Computed values

Calculations on Zn_As (site 3 of 4) in AsS₂ [P2₁] (sublattice concentration 1/8) with rVV10 yield a computed largest gap near EF of 1.006 eV and a computed E_LUMO − E_HOMO of 0.109 eV.
With r2SCAN0, we obtain for ScBi₃O₆ [P2₁/c] a computed largest gap near EF of 4.391 eV and a computed E_LUMO − E_HOMO of 4.391 eV.